DFT results

Calculations on an Ir<sub>Al</sub> center in wurtzite AlN (0 charge state, spin-1, near-C_3v symmetry) with r2SCAN on HSE06 geometries yield a summed spin population Σρ(Al) of 0.15 electrons, a summed spin population Σρ(Ir) of 1.19 electrons and a summed spin population Σρ(N) of 0.67 electrons.
With DD-PBE0 on HSE06 geometries, we obtain for the O<sub>i</sub>–Y<sub>Al</sub> complex in α-Al<sub>2</sub>O<sub>3</sub> (q = -1, S = 1/2, approximately C1 symmetry) (remark: this charge is never the stable one) a summed spin population Σρ(Al) of -0.03 electrons, a summed spin population Σρ(O) of 1.01 electrons and a summed spin population Σρ(Y) of 0.01 electrons.